Simulation summary

CaTi4Sn3O12 [Pmmn] was studied in r²SCAN, where its G-modulus equals 46 GPa and its modulus of elasticity equals 113 GPa.

TiHf₁₇O₁₉N₁₁ [#8] was studied in r²SCAN, where its G-modulus equals 82 GPa and its modulus of elasticity equals 216 GPa.

Within r²SCAN, Bi₁₃InPd₇ [#146] is found to have a G-modulus of 21 GPa and a modulus of elasticity of 58 GPa.

Within r²SCAN, IrCo₂B [#62] is found to have a G-modulus of 59 GPa and a modulus of elasticity of 164 GPa.

Zr₂Si₂Te₄Se₃ [#2] was studied in r2SCAN+rVV10, where its G-modulus equals 9.8 GPa and its modulus of elasticity equals 25.6 GPa.

Within r2SCAN+rVV10, HfGe₇Si₄Se₂₄ [#1] is found to have a G-modulus of 13 GPa and a modulus of elasticity of 34 GPa.

tantalum oxytriiodide [#12] was studied in r2SCAN+rVV10, where its G-modulus equals 16 GPa and its modulus of elasticity equals 40 GPa.

Within r2SCAN+rVV10, wurtzite-derived Mg₂PN₃ is found to have a G-modulus of 94 GPa and a modulus of elasticity of 237 GPa.

Within r²SCAN, Ta₃ZnBa₃KN₈ [#14] is found to have a G-modulus of 36 GPa and a modulus of elasticity of 93 GPa.

ZnSi₂CN₂ [#186] was studied in r2SCAN+rVV10, where its G-modulus equals 149 GPa and its modulus of elasticity equals 364 GPa.

Tc₂MoV [#225] was studied in r²SCAN, where its G-modulus equals 128 GPa and its modulus of elasticity equals 332 GPa.

Zr₃O₂ [#167] was studied in r²SCAN, where its G-modulus equals 109 GPa and its modulus of elasticity equals 274 GPa.